- wurtzite BeO in P6$_{3}$mc: GGA-PBE K$_{0}$ 211 GPa; vs experiment: bulk modulus = 224 GPa (polycrystal, 293 K)
- Ca$_{2}$Pd$_{2}$Ag in Immm: GGA-PBEsol K$_{0}$ 73 GPa